{"formula": "monoclinic ZrO₂", "sg": "P2₁/c, #14", "case": "N atom occupying an O lattice site next to a F atom occupying an O lattice site, charge -1, spin 1/2, on the O site with 4 Zr at a mean 2.21 Å and the O site with 3 Zr at a mean 2.09 Å, about C1 symmetry, nucleus: Zr with 7 O at 2.06 to 2.30 Å, 5.7 Å from the atom with the most spin", "xc": "DD-PBE0 on HSE06 geometries", "remark": "hardly checked against measurements for such a metal; much of the isotropic part may be the PAW potential's error; the isotropic part is numerically unsure by about 3 MHz; the orbital term is left out, and may be large; the isotropic part lacks core polarization", "isotropic component of the ⁹¹Zr hyperfine tensor [MHz]": -7.00}
{"formula": "HfZrO4", "sg": "Pc", "case": "W on Hf's site next to a vacancy of O, polar orthorhombic phase, Hf and Zr in alternate (001) planes, charge -1, spin 1/2, on the O site with 1 Hf and 2 Zr at a mean 2.11 Å, about C1 symmetry, nucleus: Zr with 7 O at 2.03 to 2.32 Å, 3.44 Å from the atom with the most spin", "xc": "PBEsol on HSE06 geometries", "remark": "hardly checked against measurements for such a metal; this charge is never the stable one; the ground state is unsure; the isotropic part is numerically unsure by about 3 MHz; the isotropic part lacks core polarization", "isotropic component of the ⁹¹Zr hyperfine tensor [MHz]": -8.38}